Computed values

Crystal & Symmetry & System & Functional & Remark & Result & measured \\
\hline
Li$_{3}$LaP$_{2}$ & P$\bar{3}$m1 & gap: G0W0, wavelength: 589, thickness: 500 & r2SCAN with independent particles and G0W0's gap, at long wavelengths & - & index of refraction n(λ → ∞) at the independent-particle level 3.11; Δn(ω→0) in the IPA 0.015 & - \\
orthorhombic PdS$_{2}$ & Pbca & - & r²SCAN & - & mass per unit volume 4.71 g cm⁻³; energy above the lowest-energy combination of other phases -34 meV atom⁻¹; E$_{coh}$ per atom 3.66 eV atom⁻¹ & density 4.75 g/cm³ \\
PbMg$_{8}$Cd$_{23}$Se$_{32}$ & P$\bar{4}$2m & - & HSEsol & - & atomic volume 27.8 Å^3/atom & - \\
(100)-oriented PbTi$_{3}$O$_{7}$ surface & P2$_{1}$/m & - & r²SCAN & - & ionization potential 5.74 eV & - \\
Cu2CdGeTe4 & Pmn21 & - & HSE & - & calculated lowest direct bandgap 0.82 eV & - \\
HoGa & Cmcm & - & r²SCAN & - & bulk modulus B 75 GPa & - \\
MgMo$_{2}$O$_{7}$ & P2$_{1}$/c & - & r²SCAN & - & mass per unit volume 3.44 g cm⁻³; energy above the lowest-energy combination of other phases 6 meV atom⁻¹; E$_{coh}$ per atom 5.60 eV atom⁻¹ & - \\
(001)-oriented ThTiO$_{4}$ surface & I4$_{1}$/a & - & r2SCAN+rVV10 & - & ionization potential 7.06 eV & - \\
Cd$_{2}$SnSiP$_{4}$ & I$\bar{4}$ & $\mathrm{Se_{P}}$ center & the study of a defect in HSE06 (with r2SCAN's lattice and size correction) & - & donor ionisation energy E$_{C}$ − E$_{D}$ calculated with HSE06 0.07 eV; defect acceptor ionization energy E$_{A}$ − E$_{V}$ calculated with HSE06 1.90 eV; HSE06 trap depth of the deepest defect level, relative to the nearest band edge 0.07 eV & - \\
Mg$_{3}$Ta$_{2}$O$_{8}$ & C2/c & - & HSE & - & calculated VBM–CBM gap 6.27 eV & - \\
BaMg3Ga & I4mm & - & r²SCAN & - & mass per unit volume 3.24 g cm⁻³; energy above the lowest-energy combination of other phases 53 meV atom⁻¹; E$_{coh}$ per atom 2.19 eV atom⁻¹; N(E$_{F}$) 0.54 per eV per atom & - \\
Ga4SnSb2Te & I-42m & interstitial Al & r2SCAN+rVV10 & with one Ga atom pushed out of its site & volume occupied by a single inserted Al atom 33.0 Å^3 & - \\